Task: estimate the r²SCAN+D3(BJ)-ATM result for the Zr₂VC (11-20) surface (space group P6₃/mmc, No. 194) (6.4-Å-thick slab) (remark: doubtful).
Answer: DOS near E_F (about ±0.2 eV) 0.597 states/eV per atom, spin polarisation in the vicinity of the Fermi level 26.47 % and max. atomic spin moment m_s 2.539 μ_B

Task: estimate the HSE06 result for the ZrNbGa (100) surface (space group P4/nmm, No. 129) (5.7-Å-thick slab).
Answer: DOS near E_F (about ±0.2 eV) 0.736 states/eV per atom

Q: What does vdW-DF3-opt1 give for the (100) surface of CaLa2Pd (space group Pnma) (11.1 Å film)?
A: The DOS near E_F (about ±0.2 eV) is 1.326 states/eV per atom.

Q: What does PBEsol give for a thin (100)-oriented layer of SrPd₂Sb₂ (roughly 14 Å in thickness, outermost Pd sites occupied by Cu)?
A: The DOS near E_F (about ±0.2 eV) is 0.433 states/eV per atom.

Q: What does r²SCAN-L give for the TaW₆ (101) surface (space group I4/mmm, No. 139) (9.4-Å-thick slab)?
A: The DOS near E_F (about ±0.2 eV) is 0.869 states/eV per atom.

Task: estimate the HSE06 result for the (100) surface of Mg2ScZn (space group I4/mmm) (6.8 Å film).
Answer: DOS near E_F (about ±0.2 eV) 0.641 states/eV per atom

Q: What does LDA+SOC give for the (010) surface of WCoPt (space group Imm2) (9.2 Å film)?
A: The DOS near E_F (about ±0.2 eV) is 1.205 states/eV per atom, the max. atomic spin moment m_s is 1.369 μ_B and the largest absolute orbital contribution to an atom's magnetic moment is 0.145 μ_B.

Task: estimate the HISS result for Ti2NbAl5 (space group I4/mmm).
Answer: DOS near E_F (about ±0.2 eV) 0.375 states/eV per atom